DFT results

compound, symmetry, system, theory, remark, result
MgPt2Al, I4/mmm, "(1 0 0) facet, 4.1 Å thick film", LDA, doubtful: it includes the strain energy of another functional's geometry, specific surface energy 1.62 J/m^2
ordered Ta0.6Nb0.4, I4/mmm, -, HSE06, -, D(E) averaged from about 0.4 eV below to about 0.4 eV above EF 1.138 states/eV per atom
ZrCrB, P4/nmm, "(0 0 1) facet, 13.4 Å thick film", SCAN+rVV10, -, D(E) averaged from about 0.2 eV below to about 0.2 eV above EF 0.629 states/eV per atom
Mg2Pt9Ga, P4/mmm, "neutral platinum vacancy defect (Vac_Pt) (site 3 of 4), cell size N_atoms = 24", GGA-PBEsol, -, D(E) averaged from about 0.4 eV below to about 0.4 eV above EF 0.735 states/eV per atom